Simulation summary

MS2 run on TiSi3O8 (space group P3m1) (remark: doubtful: it includes the strain energy of another functional's geometry) finished: energy of formation = -2.73 eV/atom
r2SCAN run on TiV3O8 (space group Immm) (remark: doubtful: it includes the strain energy of another functional's geometry) finished: energy of formation = -2.77 eV/atom
PBEsol run on Cd2Hg3Se2Te3 (space group Imm2) finished: energy of formation = -0.26 eV/atom
r2SCAN+rVV10 run on PbSi3C2Ge2 (space group Pm) (remark: doubtful: it includes the strain energy of another functional's geometry) finished: energy of formation = 0.38 eV/atom
r2SCAN run on HfNbN2 (space group C2/m) (remark: doubtful: it includes the strain energy of another functional's geometry) finished: energy of formation = -1.56 eV/atom
rSCAN run on γ-SnF2 (space group P41212) (remark: doubtful: it includes the strain energy of another functional's geometry) finished: energy of formation = -2.42 eV/atom; vs observed: SnF2 (C2/c): formation enthalpy -648.5 kJ/mol (298.15 K)
MACE-MPA-0 (machine-learned potential) run on MnV3Al2B4 (space group Cm) finished: energy of formation = -0.61 eV/atom
LDA run on MoSTe (space group R3m) finished: energy of formation = -0.66 eV/atom
PET-OMat-S (machine-learned potential) run on Mg3Cd2BeZn2S8 (space group Cmm2) finished: energy of formation = -1.01 eV/atom
MACE-MPA-0 (machine-learned potential) run on HfTa2Mo2C5 (space group C2/m) finished: energy of formation = -0.46 eV/atom
AM05 run on InGaSe2 (space group P4/nbm) (remark: doubtful: it includes the strain energy of another functional's geometry) finished: energy of formation = -0.44 eV/atom
SevenNet-l3i5 (machine-learned potential) run on Tl2Ga2TeSe3 (space group Fmm2) finished: energy of formation = -0.52 eV/atom